Simulation summary

* Li3LaBi2, film, in (10-10) orientation,, about 12 Å thick: MS2 theoretical band gap 0.00 eV